B1 MgO, substitutional Ti impurity at the Mg site, q = +1, 1 unpaired spin, defect density 1e20 cm⁻³, without phonon-carrier scattering / PBEsol (partly with r2SCAN force constants) + T-matrix and Boltzmann transport (remark: the same calculation in r2SCAN missed its lab check on dopants that give free carriers; the defect's scattering is probably a little low; leaves out scattering by the defect's spin or reorientation; sensitive to a small gap between the defect's levels) / lattice thermal conductivity at 200 K 73.5 W/(m K) / lattice thermal conductivity at 400 K 35.4 W/(m K) / lattice thermal conductivity at 600 K 22.6 W/(m K)
wurtzite GaN, Ta at an interstitial site, +3 charge state, 1 × 10²⁰ defects per cm³, excluding scattering by free carriers, isotropic average / PBEsol (partly with r2SCAN force constants) + T-matrix and Boltzmann transport (remark: the same calculation in r2SCAN missed its lab check on dopants that give free carriers; the defect's scattering is probably a little low; rough, as a distortion around the defect is nearly unstable) / lattice thermal conductivity at 200 K 47.9 W/(m K) / lattice thermal conductivity at 400 K 36.6 W/(m K) / lattice thermal conductivity at 600 K 30.5 W/(m K)